amorphous In-Ga-Zn oxide (In:Ga:Zn = 4:2:3), O atom (of a hydroxyl; neighbours In at 2.08 Å (which has 5 O), In at 2.10 Å (6 O); H at 1.013 Å; 1.01 Å from the defect) at interstitial H (charge -1; as a hydroxyl; nearest metals In at 2.6 Å, In at 2.7 Å, In at 2.8 Å, In at 2.8 Å and Zn at 3.1 Å)
functional: r²SCAN ΔSCF
remark: a learned potential made the glass; it may ionize in a larger cell; metals trap two of the electrons, and in HSE06 such forms are almost never as stable as charge +1; includes a lasting rearrangement of the glass; without the cell's charged background, about 0.2 eV higher per unit of positive charge
XPS chemical shift ΔEb of the O 1s level relative to its mean in the defect-free film: 0.64 eV

methylated amorphous SiO2 (a model of SiOCH), with 2.8 Si-CH3 and 1.4 OH per nm², reaction OH* + OctPO3H2 → C8H18O3P* + H2O (OctPO3H2 = octylphosphonic acid), 2.90 nm² cell, gas at 10 Pa
functional: transition-state theory on HSE06-D3(BJ)//r²SCAN+rVV10
remark: not checked against measurements; one patch of a glass that a learned potential made; the slab may have a lower form
Arrhenius activation energy for desorption of the gaseous product at 250 °C: 0.36 eV
decadic logarithm of the rate constant for release of the gaseous product from the surface in s⁻¹ at 250 °C: 11.6

a-In–Ga–Zn–O with cation ratio In:Ga:Zn = 3:1:2, Zn atom (bonded to 4 O at 1.87 to 2.05 Å), quenched, defect-free, sample ID 6
functional: HSE06 on r²SCAN geometries
remark: such values missed their lab check; a learned potential made the glass
C_Q(⁶⁷Zn): -26.9 MHz

Y–O bond cleavage in Y(OH)F(H2O)-OY(OH)2(H2O) (a cluster model of Y2O3) by H2O2 in aqueous solution with the reagent's O–O bond left intact, 3 additional explicit waters, etchant concentration 1 mol/L, via initial coordination of the entering group to the metal
functional: PBE0-D3(BJ)/SMD//B3LYP-D4
remark: this method missed its lab check; includes the metal's uptake of water; the metal may hold too few waters; forms with a further bridge, which can be much lower, were left out
relative Gibbs energy of the pre-reactive complex (25 °C, separated reactants as zero): -53.5 kJ mol⁻¹
Gibbs free energy difference ΔG at 25 °C of transition state 1 (Y-O formation accompanied by H transfer) with respect to the sum of the isolated reactants: -35.2 kJ mol⁻¹
intermediate free energy referenced to the free reactants (bond not yet broken, entering group other than water bonded to the metal, 25 °C): -70.1 kJ mol⁻¹
Gibbs free energy of TS2 (Y–O bond cleavage) relative to the separated reactants at 25 °C: -41.2 kJ mol⁻¹
ΔG of the product complex vs. separated reactants (25 °C): -51.4 kJ mol⁻¹